Simulation summary

Q: What does BEEF-vdW give for Ag2Sb (Fm-3m)?
A: The enthalpy of formation is 0.12 eV atom⁻¹.